{"formula": "BaRh2Sn", "sg": "R-3m", "xc": "hybrid DFT (HSE06)", "near-Fermi-level density of states (DOS, window half-width ≈ 0.2 eV) [states/eV per atom]": 0.335, "mean magnitude of the group velocity on the Fermi surface [10⁵ m/s]": 6.086}